AlO₃Si (P3̄1m, #162) by r2SCAN -> lattice thermal conductivity along a at 300 K by the Boltzmann equation in r2SCAN 93.58 W/(m K), lattice thermal conductivity along b at 300 K by the Boltzmann equation in r2SCAN 93.58 W/(m K), lattice thermal conductivity along c at 300 K by the Boltzmann equation in r2SCAN 43.12 W/(m K), free path beyond which half of the heat is carried at 300 K by the Boltzmann equation in r2SCAN 233.6 nm, mean lattice thermal conductivity with one isotope of each element at 300 K by the Boltzmann equation in r2SCAN 77.15 W/(m K), share of the heat-carrying phonons' scattering that is by four-phonon collisions at 300 K by the Boltzmann equation in r2SCAN 2.0 %